Sr5BaTe6 in C2/m | r²SCAN+rVV10 | rms vibrational amplitude of Ba in the a direction at 298 K: 0.108 Å | Ba rms displacement from equilibrium along b, ⟨u_b²⟩^(1/2), at 298 K: 0.109 Å | u_rms of Ba along c at 298 K: 0.108 Å | rms vibrational amplitude of Sr in the a direction at 298 K: 0.112 Å | Sr rms displacement from equilibrium along b, ⟨u_b²⟩^(1/2), at 298 K: 0.112 Å | u_rms of Sr along c at 298 K: 0.112 Å
Ca11Fe2N10 in Cm | r²SCAN | rms vibrational amplitude of N in the a direction at 298 K: 0.093 Å | N rms displacement from equilibrium along b, ⟨u_b²⟩^(1/2), at 298 K: 0.094 Å | u_rms of N along c at 298 K: 0.106 Å
eitelite Na2MgC2O6 | r²SCAN | u_rms of Na along c at 298 K: 0.133 Å | square root of the mean-square displacement (MSD) of Na along an axis normal to c at 298 K: 0.112 Å | u_rms of Mg along c at 298 K: 0.087 Å | square root of the mean-square displacement (MSD) of Mg along an axis normal to c at 298 K: 0.081 Å | u_rms of C along c at 298 K: 0.088 Å | square root of the mean-square displacement (MSD) of C along an axis normal to c at 298 K: 0.079 Å
MoTaCa2O6 in P2_1/c | r²SCAN+U | rms vibrational amplitude of Ca in the a direction at 298 K: 0.081 Å | Ca rms displacement from equilibrium along b, ⟨u_b²⟩^(1/2), at 298 K: 0.078 Å | u_rms of Ca along c at 298 K: 0.086 Å | rms vibrational amplitude of Ta in the a direction at 298 K: 0.054 Å | Ta rms displacement from equilibrium along b, ⟨u_b²⟩^(1/2), at 298 K: 0.052 Å | u_rms of Ta along c at 298 K: 0.054 Å
MgCa5Te6 in C2/m | r²SCAN+rVV10 | rms vibrational amplitude of Te in the a direction at 298 K: 0.102 Å | Te rms displacement from equilibrium along b, ⟨u_b²⟩^(1/2), at 298 K: 0.101 Å | u_rms of Te along c at 298 K: 0.102 Å
BaThP2O8 in C2/c | r²SCAN | rms vibrational amplitude of P in the a direction at 298 K: 0.082 Å | P rms displacement from equilibrium along b, ⟨u_b²⟩^(1/2), at 298 K: 0.079 Å | u_rms of P along c at 298 K: 0.082 Å | rms vibrational amplitude of O in the a direction at 298 K: 0.099 Å | O rms displacement from equilibrium along b, ⟨u_b²⟩^(1/2), at 298 K: 0.103 Å | u_rms of O along c at 298 K: 0.108 Å
orthorhombic SiP2 in Pbam | r²SCAN+rVV10 | rms vibrational amplitude of Si in the a direction at 298 K: 0.099 Å | Si rms displacement from equilibrium along b, ⟨u_b²⟩^(1/2), at 298 K: 0.112 Å | u_rms of Si along c at 298 K: 0.081 Å | rms vibrational amplitude of P in the a direction at 298 K: 0.104 Å | P rms displacement from equilibrium along b, ⟨u_b²⟩^(1/2), at 298 K: 0.111 Å | u_rms of P along c at 298 K: 0.087 Å
lanthanum cobalt manganite (La2CoMnO6) in R-3 | r²SCAN+U | u_rms of La along c at 298 K: 0.076 Å | square root of the mean-square displacement (MSD) of La along an axis normal to c at 298 K: 0.073 Å | u_rms of Co along c at 298 K: 0.062 Å | square root of the mean-square displacement (MSD) of Co along an axis normal to c at 298 K: 0.061 Å | u_rms of Mn along c at 298 K: 0.055 Å | square root of the mean-square displacement (MSD) of Mn along an axis normal to c at 298 K: 0.054 Å
cesium tetrafluoroberyllate (Cs2BeF4) in Pnma | r²SCAN | rms vibrational amplitude of F in the a direction at 298 K: 0.157 Å | F rms displacement from equilibrium along b, ⟨u_b²⟩^(1/2), at 298 K: 0.163 Å | u_rms of F along c at 298 K: 0.162 Å
NiZr5Sb3 in P6_3/mcm | r²SCAN | u_rms of Zr along c at 298 K: 0.070 Å | square root of the mean-square displacement (MSD) of Zr along an axis normal to c at 298 K: 0.071 Å | u_rms of Ni along c at 298 K: 0.099 Å | square root of the mean-square displacement (MSD) of Ni along an axis normal to c at 298 K: 0.084 Å | u_rms of Sb along c at 298 K: 0.075 Å | square root of the mean-square displacement (MSD) of Sb along an axis normal to c at 298 K: 0.068 Å
TiIrSi in Pnma | r²SCAN | rms vibrational amplitude of Si in the a direction at 298 K: 0.067 Å | Si rms displacement from equilibrium along b, ⟨u_b²⟩^(1/2), at 298 K: 0.063 Å | u_rms of Si along c at 298 K: 0.068 Å
cesium chromate (Cs2CrO4) in Pnma | r²SCAN | rms vibrational amplitude of O in the a direction at 298 K: 0.165 Å | O rms displacement from equilibrium along b, ⟨u_b²⟩^(1/2), at 298 K: 0.169 Å | u_rms of O along c at 298 K: 0.169 Å
Sr3LaMnCrO8 in Amm2 | r²SCAN+U | rms vibrational amplitude of Mn in the a direction at 298 K: 0.050 Å | Mn rms displacement from equilibrium along b, ⟨u_b²⟩^(1/2), at 298 K: 0.051 Å | u_rms of Mn along c at 298 K: 0.060 Å | rms vibrational amplitude of Cr in the a direction at 298 K: 0.052 Å | Cr rms displacement from equilibrium along b, ⟨u_b²⟩^(1/2), at 298 K: 0.051 Å | u_rms of Cr along c at 298 K: 0.061 Å
In2Ca5Sb6 in Pbam | r²SCAN+rVV10 | rms vibrational amplitude of Sb in the a direction at 298 K: 0.109 Å | Sb rms displacement from equilibrium along b, ⟨u_b²⟩^(1/2), at 298 K: 0.108 Å | u_rms of Sb along c at 298 K: 0.109 Å
Mn4Sm8Ba5O21 in I4/m | r²SCAN+U | u_rms of O along c at 298 K: 0.095 Å | square root of the mean-square displacement (MSD) of O along an axis normal to c at 298 K: 0.093 Å
TiGeSi in Cmcm | r²SCAN | rms vibrational amplitude of Ti in the a direction at 298 K: 0.060 Å | Ti rms displacement from equilibrium along b, ⟨u_b²⟩^(1/2), at 298 K: 0.064 Å | u_rms of Ti along c at 298 K: 0.061 Å | rms vibrational amplitude of Ge in the a direction at 298 K: 0.067 Å | Ge rms displacement from equilibrium along b, ⟨u_b²⟩^(1/2), at 298 K: 0.088 Å | u_rms of Ge along c at 298 K: 0.060 Å